At the r2SCAN+rVV10 level, BaGaBi (P63mc) shows a minimum gallium–bismuth bond distance d_min of 2.89 Å and a minimum barium–gallium bond distance d_min of 3.30 Å.
According to r2SCAN meta-GGA, Li2MnPoO6 (Pnn2) has a minimum manganese–oxygen bond distance d_min of 1.87 Å, a minimum lithium–oxygen bond distance d_min of 1.94 Å and a minimum polonium–oxygen bond distance d_min of 2.04 Å.
At the r2SCAN meta-GGA level, Er2WO6 (P2/c) shows a minimum tungsten–oxygen bond distance d_min of 1.84 Å and a minimum erbium–oxygen bond distance d_min of 2.22 Å.
At the r2SCAN meta-GGA level, Pt9Sn2Sb (P4/mmm) shows a minimum platinum–tin bond distance d_min of 2.83 Å, a closest Pt–Pt contact distance of 2.84 Å and a minimum platinum–antimony bond distance d_min of 2.85 Å.
At the r2SCAN+U+rVV10 level, CsSn2VBr8 (P-1) shows a minimum vanadium–bromine bond distance d_min of 2.52 Å, a minimum tin–bromine bond distance d_min of 2.75 Å and a minimum cesium–bromine bond distance d_min of 3.54 Å.
At the r2SCAN meta-GGA level, Ti5WZn2 (I4/mmm) shows a closest Ti–Ti contact distance of 2.75 Å, a minimum titanium–tungsten bond distance d_min of 2.75 Å and a minimum titanium–zinc bond distance d_min of 2.76 Å.
At the r2SCAN+rVV10 level, C8H24F6N2Tc (R-3) shows a minimum hydrogen–carbon bond distance d_min of 1.09 Å, a minimum nitrogen–carbon bond distance d_min of 1.49 Å and a minimum technetium–fluorine bond distance d_min of 1.94 Å.
At the r2SCAN meta-GGA level, Sc2Ti2O5Se2 (I4/mmm) shows a minimum titanium–oxygen bond distance d_min of 1.81 Å, a minimum scandium–oxygen bond distance d_min of 2.30 Å and a minimum scandium–selenium bond distance d_min of 2.83 Å.
According to r2SCAN+U, CoHfF6 (R-3m) has a minimum hafnium–fluorine bond distance d_min of 2.00 Å and a minimum cobalt–fluorine bond distance d_min of 2.03 Å.
According to r2SCAN+rVV10, Cs3NbTe2S2 (Fmm2) has a minimum niobium–sulfur bond distance d_min of 2.25 Å, a minimum niobium–tellurium bond distance d_min of 2.66 Å and a minimum cesium–sulfur bond distance d_min of 3.44 Å.
At the r2SCAN meta-GGA level, VW2Al (P42/mmc) shows a closest V–V contact distance of 2.41 Å, a closest W–W contact distance of 2.48 Å and a minimum tungsten–aluminum bond distance d_min of 2.71 Å.
According to r2SCAN meta-GGA, Ba2PaZrO6 (P4/mmm) has a minimum zirconium–oxygen bond distance d_min of 2.08 Å, a minimum protactinium–oxygen bond distance d_min of 2.17 Å and a minimum barium–oxygen bond distance d_min of 2.94 Å.
According to r2SCAN+U, Li2MgNiF6 (R3) has a minimum lithium–fluorine bond distance d_min of 1.91 Å, a minimum magnesium–fluorine bond distance d_min of 1.96 Å and a minimum nickel–fluorine bond distance d_min of 2.00 Å.
At the r2SCAN meta-GGA level, Na3CoSn3S8 (R-3m) shows a minimum cobalt–sulfur bond distance d_min of 2.48 Å, a minimum tin–sulfur bond distance d_min of 2.57 Å and a minimum sodium–sulfur bond distance d_min of 2.82 Å.
At the r2SCAN meta-GGA level, MgAg4 (I4/m) shows a closest Ag–Ag contact distance of 2.90 Å and a minimum magnesium–silver bond distance d_min of 2.91 Å.
According to r2SCAN meta-GGA, BaMg4Zn9 (I4/mcm) has a closest Zn–Zn contact distance of 2.55 Å, a minimum magnesium–zinc bond distance d_min of 2.70 Å and a minimum barium–magnesium bond distance d_min of 3.64 Å.
According to r2SCAN meta-GGA, BaSr2Ca4 (P3m1) has a closest Ca–Ca contact distance of 3.97 Å, a minimum strontium–calcium bond distance d_min of 4.11 Å and a closest Ba–Ba contact distance of 4.14 Å.
At the r2SCAN+U+rVV10 level, Rb3Fe2Cl8 (C2/m) shows a minimum iron–chlorine bond distance d_min of 2.25 Å and a minimum rubidium–chlorine bond distance d_min of 3.16 Å.
According to r2SCAN meta-GGA, LaGa3 (P63/mmc) has a closest Ga–Ga contact distance of 2.74 Å and a minimum lanthanum–gallium bond distance d_min of 3.19 Å.
At the r2SCAN meta-GGA level, La2RhPt9 (Cmmm) shows a minimum rhodium–platinum bond distance d_min of 2.67 Å, a closest Pt–Pt contact distance of 2.69 Å and a minimum lanthanum–platinum bond distance d_min of 3.12 Å.
According to r2SCAN+rVV10, BaP15 (P-1) has a closest P–P contact distance of 2.16 Å and a minimum barium–phosphorus bond distance d_min of 3.23 Å.
At the r2SCAN meta-GGA level, Fe2IrPd (Pmmm) shows a minimum iron–iridium bond distance d_min of 2.60 Å and a minimum iron–palladium bond distance d_min of 2.66 Å.
At the r2SCAN+U+rVV10 level, CsRbV2Br8 (R-3) shows a minimum vanadium–bromine bond distance d_min of 2.38 Å, a minimum rubidium–bromine bond distance d_min of 3.44 Å and a minimum cesium–bromine bond distance d_min of 3.72 Å.
According to r2SCAN meta-GGA, Na3MnH8 (I-42m) has a minimum manganese–hydrogen bond distance d_min of 1.54 Å and a minimum sodium–hydrogen bond distance d_min of 2.25 Å.